DFT results

monoclinic ordered Ga<sub>0.375</sub>Al<sub>0.625</sub>N in Cm (-0.5% biaxial strain in the (001) plane) was studied in PBE, where its CBM effective mass equals 0.30 m₀. Within SevenNet-0 (machine-learned potential), tetragonal Ge<sub>3</sub>HfO<sub>9</sub>Ti<sub>2</sub> in P4mm is found to have a lowest zone-center optical phonon frequency (negative if imaginary) of -168.1 cm-1. orthorhombic AgAu<sub>2</sub>Sn in Amm2 was studied in PW91, where its average DOS within approximately ±0.2 eV of the Fermi level equals 0.288 states/eV per atom. Within PBEsol, orthorhombic ordered Sn<sub>0.5</sub>Si<sub>0.5</sub>O<sub>2</sub> in Imm2 is found to have a CBM effective mass of 0.71 m₀. Ga4TeSe2S in P3m1 (P3m1 order with 12% unlike pairs) was studied in PET-OMAD-S+D3(BJ) (machine-learned potential), where its volume per atom equals 23.5 Å3/atom. Within PBE0, goethite (FeHO<sub>2</sub>) in Pnma (+1.5% uniaxial strain along [100]) is found to have a calculated energy gap of 4.15 eV. Within r²SCAN, IrCoAgAl in F-43m is found to have an average DOS within approximately ±0.2 eV of the Fermi level of 0.501 states/eV per atom, a mean Fermi speed of 5.640 10⁵ m/s, a spin polarization around the Fermi energy of -36.56 % and a largest on-site spin moment of 1.719 Bohr magnetons. tetragonal Al<sub>4</sub>CoCu in P4/mmm (on the lattice of IrCuAl4) was studied in r²SCAN, where its ⟨d<sub>NN</sub>⟩ equals 2.522 Å and its mean Co-site bond distance (CN = 10) equals 2.551 Å. Within r²SCAN, tetragonal Ge<sub>2</sub>OSeZr<sub>2</sub> in P4mm is found to have a volume per atom of 17.2 Å3/atom. rhombohedral MgS<sub>2</sub> in R-3m was studied in SevenNet-l3i5 (machine-learned potential), where its Hill shear modulus equals 10.98 GPa, its Young's modulus (Voigt–Reuss–Hill average) equals 30.87 GPa, its ν<sub>H</sub> equals 0.405, its longitudinal wave speed c<sub>L</sub> in a polycrystal equals 5.436 km/s, its shear sound speed (polycrystalline) equals 2.170 km/s and its Debye temperature from elastic wave velocities equals 265.3 K. orthorhombic Fe<sub>2</sub>MnNi<sub>5</sub>Pt<sub>4</sub> in Pmm2 was studied in SevenNet-l3i5 (machine-learned potential), where its B<sub>0</sub> equals 176 GPa. rhombohedral MoNi in R-3m was studied in PET-OMat-S (machine-learned potential), where its C<sub>11</sub> equals 248.4 GPa, its C<sub>12</sub> equals 232.6 GPa, its C<sub>13</sub> equals 118.0 GPa, its C<sub>33</sub> equals 363.2 GPa and its C<sub>44</sub> equals 68.50 GPa.